{"formula": "ScMg2Au intermetallic", "sg": "Cmcm", "xc": "r2SCAN meta-GGA", "unscreened free-carrier plasma energy ħω_p [eV]": 4.01, "smallest principal value of unscreened ħω_p [eV]": 3.92, "lowest plasmon energy ħω_pl [eV]": 11.21, "localised surface plasmon Q factor (−ε1/ε2) for 633 nm light": 0.80, "solar absorptivity of the opaque material [%]": 33, "luminous transmittance T_lum for a 10 nm thin film [%]": 34}
{"formula": "Ba2AcSbO6", "sg": "R-3", "xc": "r2SCAN meta-GGA", "main component Vzz of the EFG tensor at Ba [×10²¹ V/m²]": 5.61, "asymmetry parameter η of the Ba EFG tensor": 0.00, "magnitude of CQ(Ba) [MHz]": 32.0, "max. NQR freq. (Ba) [MHz]": 16.0, "main component Vzz of the EFG tensor at Ac [×10²¹ V/m²]": 15.8, "asymmetry parameter η of the Ac EFG tensor": 0.00}
{"formula": "Ag5BiO4", "sg": "P21/c", "xc": "r2SCAN meta-GGA", "r2SCAN band gap without spin-orbit coupling [eV]": 1.81}
{"formula": "Y3Ru3Ge2Si", "sg": "P-62m", "xc": "r2SCAN meta-GGA", "heat of formation [eV atom⁻¹]": -0.82}
{"formula": "Tl2PbCu(NO2)6", "sg": "Fmmm", "xc": "r2SCAN meta-GGA", "m*h,∥c [m0]": 0.58, "mh* (∥ b) [m0]": 4.3, "effective mass of holes in the a direction [m0]": 8.6}
{"formula": "Ca2Pt4InAl3 intermetallic", "sg": "P-4m2", "xc": "r2SCAN meta-GGA", "remark": "elastically unstable", "calculated density [g/cc]": 8.96}
{"formula": "zinc molybdenum fluoride (ZnMoF6)", "sg": "P-31c", "xc": "r2SCAN+U shifted to the HSE06 gap", "calculated offset of the absorption onset above the band gap [eV]": 2.24, "threshold energy for direct absorption of 10 per micrometer [eV]": 5.45, "α_direct at λ = 589 nm [per μm]": 0.00, "maximum theoretical PV efficiency for a 0.5-micrometer-thick absorber (direct absorption only) [%]": 0.5}
{"formula": "Cu4Zn3 intermetallic", "sg": "R-3", "xc": "r2SCAN meta-GGA", "wavelength of the reflectance dip [nm]": 450, "reflectance R(λ_dip) [%]": 21}
{"formula": "YBi5 intermetallic", "sg": "Cmmm", "xc": "r2SCAN+rVV10", "average QTAIM atomic volume of Y [Å^3]": 17.9, "average QTAIM atomic volume of Bi [Å^3]": 33.0}
{"formula": "Ta4CrMn3 intermetallic", "sg": "P4/mmm", "xc": "r2SCAN meta-GGA", "minimum Ta–Mn interatomic distance [Å]": 2.64, "minimum Ta–Cr interatomic distance [Å]": 2.67}
{"formula": "Zr2Ta3Rh intermetallic", "sg": "P63/mmc", "xc": "r2SCAN meta-GGA", "L*": 82, "CIELAB red-green coordinate a*": 0.00, "CIE b*": 8, "CIELAB chroma C*": 8}
{"formula": "C13H12N2O2", "sg": "P-1", "xc": "HSE06 hybrid DFT", "calculated smallest direct band-gap energy Eg,dir [eV]": 3.58, "calculated SOC-corrected band gap [eV]": 3.51}
{"formula": "scandium iron sulfide (Sc6FeS2)", "sg": "P-62m", "xc": "r2SCAN meta-GGA", "interband ε2 at 0.5 eV": 55, "interband ε2 at 0.75 eV": 38, "interband ε2 at 1 eV": 27, "interband ε2 at 1.25 eV": 28, "interband ε2 at 1.5 eV": 23, "interband ε2 at 2 eV": 16}
{"formula": "bismuth tin sulfide (Bi4SnS7)", "sg": "Cm", "xc": "r2SCAN+rVV10", "calculated smallest direct band-gap energy Eg,dir [eV]": 0.59, "calculated SOC-corrected band gap [eV]": 0.00}
{"formula": "Mg3Ni8Sn intermetallic", "sg": "R3m", "xc": "r2SCAN meta-GGA", "σ_abs/V for a small spherical nanoparticle in water at λ = 400–700 nm [μm²/μm³]": 23, "σ_abs/V for a small spherical nanoparticle in water at λ = 700–1350 nm [μm²/μm³]": 4.3}
{"formula": "yttrium rhodium arsenide (Y3Rh4As4)", "sg": "Immm", "xc": "r2SCAN meta-GGA", "density of states at the Fermi energy [per eV per atom]": 0.38}